Calculated properties

At the DFT-PBEsol level, the calcium lanthanum tantalum oxide Ca2LaTaO6 (R-3) shows a min. optical phonon freq. at Γ (imag. as negative) of 117.1 cm-1.
According to MACE-MPA-0 (machine-learned potential), Ta4VCN4 (P3m1) has a second-order elastic constant C44 of 68.44 GPa, a Poisson's ratio from the Hill-averaged bulk and shear moduli of 0.339, a speed of sound (longitudinal, polycrystalline) of 6.175 km s⁻¹, a S-wave velocity of the polycrystalline material of 3.050 km s⁻¹ and a Debye temperature ΘD from the average sound velocity of 463.8 K.
According to DFT-HSE06, the calcium aluminum oxide CaAl2O4 (P21/m) (under biaxial strain of -1.6% in the (001) plane) has a theoretical Eg (direct) of 6.906 eV, a strain-induced change in total energy of 7.012 meV per atom and a mean biaxial stress (tension positive) of -6.977 GPa.
According to DFT-PBEsol, the cadmium scandium selenide CdSc2Se4 (P-42m) (in the CdGa2Se4 lattice) has a min. optical phonon freq. at Γ (imag. as negative) of 31.36 cm-1, an average high-frequency dielectric constant of 7.617, a long-wavelength index of refraction (isotropic average) of 2.760 and an extraordinary minus ordinary refractive index of -0.009.
At the PET-OMat-S (machine-learned potential) level, the magnesium indium aluminum telluride MgInAlTe4 (I-4) shows a GH of 13.29 GPa, a polycrystalline Young's modulus (Hill) of 33.34 GPa, a second-order elastic constant C11 of 33.07 GPa, a second-order elastic constant C12 of 17.02 GPa, a second-order elastic constant C13 of 17.13 GPa and a second-order elastic constant C33 of 34.80 GPa.
At the DFT-PBEsol level, the magnesium thallium arsenide MgTlAs (P4/nmm) (remark: without LO-TO splitting) shows a highest Γ-point phonon frequency of 260 cm-1.
According to DD-RSH-CAM, the silver sodium lanthanum iodide AgNa2LaI6 (R3) has a theoretical Eg (direct) of 4.783 eV.
According to HSE03, Ta3Mo intermetallic (Immm) has a min. optical phonon freq. at Γ (imag. as negative) of 133.0 cm-1.
According to PET-OMat-S (machine-learned potential), Mg4Mn4Sn3Ge (I4mm) has a second-order elastic constant C44 of 18.12 GPa, a highest zone-center phonon frequency of the computed cell of 258.6 cm-1, a Poisson's ratio from the Hill-averaged bulk and shear moduli of 0.262, a speed of sound (longitudinal, polycrystalline) of 3.878 km s⁻¹, a S-wave velocity of the polycrystalline material of 2.201 km s⁻¹ and a Debye temperature ΘD from the average sound velocity of 272.8 K.
At the DFT-r2SCAN level, the cesium rubidium copper antimonide Cs3Rb2CuSb2 (R-3m) (strained +4.5% in shear between [0001] and [11-20]) shows a min. optical phonon freq. at Γ (imag. as negative) of 31.65 cm-1, an average high-frequency dielectric constant of 6.068 and a long-wavelength index of refraction (isotropic average) of 2.463.
According to DFT-PBEsol, CaTl2SiSe4 (I-42m) has a heat of formation of -0.8 eV per atom.
According to DFT-r2SCAN, Ag2ZnSnS4 (I-42m) (+0.5% biaxial strain in the (110) plane) has a strain-induced change in total energy of 0.378 meV per atom and a mean biaxial stress (tension positive) of 0.529 GPa.
At the PBEsol+SOC level, the cesium copper aluminum fluoride CsCuAlF6 (C2) shows a total magnetic moment per atom of 0.1 Bohr magnetons per atom.
According to DFT-r2SCAN, the rubidium silver zirconium fluoride RbAgZrF6 (P312) has a theoretical Eg (direct) of 3.902 eV.
According to DFT-HSE06, Hf2OS (P63/mmc) (in the Hf2CS lattice) has an average DOS within approximately ±0.2 eV of the Fermi level of 0.640 states/eV per atom.
At the DFT-r2SCAN level, ordered LiBa0.5Sr0.5Sb (P-4m2) shows a hole effective mass mh* harmonically averaged over directions of 1.125 mₑ.